Computed values

Compound	Space group	Method	Volume-specific absorption cross-section σ$_{abs}$/V of a small sphere in H₂O (400–700 nm) [μm²/μm³]	Volume-specific absorption cross-section σ$_{abs}$/V of a small sphere in H₂O (700–1350 nm) [μm²/μm³]
BaSr2In2Sb4	C2/m	r²SCAN+rVV10	11	2.9